Calculated properties

Within DFT-PBEsol, CaCuGe [#194] is found to have a N(E) within ~0.2 eV of E$_F$ of 0.721 states/eV per atom, an unscreened plasma energy averaged over polarisation directions of 5.096 eV, an ab-plane unscreened plasma frequency of 4.923 eV, a c-axis Drude plasma frequency of 5.425 eV, a (ρλ)_avg over directions of 10.15 10⁻¹⁶ Ω m² and a basal-plane resistivity scaling figure of merit (ρ$_{0λ}$) of 11.99 10⁻¹⁶ Ω m². SiGe3O8 [P1] was studied in DFT-PBEsol, where its direction-averaged optical dielectric constant equals 2.646 and its isotropically averaged refractive index n(λ → ∞) equals 1.627. La2PdPt [Amm2] was studied in DFT-r2SCAN, where its electron-phonon interaction constant lambda equals 0.461 and its mean free path l$_e$ of conduction electrons at 300 K equals 5.809 nm. Within DFT-HSE06, NbSe [#187] (keeping the NbS lattice) is found to have a calculated band gap of 0.00 eV. Within optB88-vdW, TaTiMo$_2$ [#65] (keeping the TaWMo$_2$ lattice) is found to have a N(E) within ~0.2 eV of E$_F$ of 1.136 states/eV per atom and a ⟨v$_F$⟩ of 4.056 10⁵ m/s. HfWTi$_2$C$_4$ [#47] was studied in WC, where its N(E) within ~0.2 eV of E$_F$ equals 0.337 states/eV per atom. In$_5$N$_2$PSbAs [#8] was studied in DFT-HSE06, where its formation energy equals 0.05 eV per atom. Within DFT-HSE06, WCu [#59] is found to have a N(E) within ~0.2 eV of E$_F$ of 0.306 states/eV per atom and a ⟨v$_F$⟩ of 7.051 10⁵ m/s. Within DFT-PBEsol, Ni$_7$Au [#225] (remark: without LO-TO splitting) is found to have a highest-frequency Γ mode without LO–TO splitting of 310 cm^-1. Within HISS, SmGaSe2 [Pm] is found to have a magnetization M of 1.25 μ_B/atom. Within PET-OMat-S (machine-learned potential), SrCaO$_2$ [#166] is found to have a compression modulus of 92 GPa. MoCo2 [Fd-3m] was studied in r²SCAN+rVV10, where its V/N equals 12.2 Å³/atom.